Crystal & Space group & Case & Method & E_rel (reference: P-3m1 ordering, 20% unlike pairs) [meV atom⁻¹] \\
\hline
ordered WS1.5Se0.5 & P-6m2 & P-6m2 order with 15% unlike pairs & r2SCAN+D3(BJ) & 1.175 \\